DFT results

compound & system & method & remark & energy to detach one atom as an isolated adatom [eV] \\
\hline
magnesium cluster (n = 3) on a bare AlN(10$\bar{1}$0) substrate & lowest total energy among the structures sampled, no cluster-surface reaction & r²SCAN+rVV10 & this method missed its lab check; the program warned about an electronic state & -0.01 \\